First-principles data

formula, space group, method, formation energy [eV per atom]
AsBaNbO6, "P312, No. 149", SCAN, -2.46
ZnGeN2, P-6m2, PBE, 0.38
CdSnSe2, P4mm, rev-vdW-DF2, -0.25
CdHgS2, "P3m1, No. 156", PET-OMAD-S (machine-learned potential), -0.41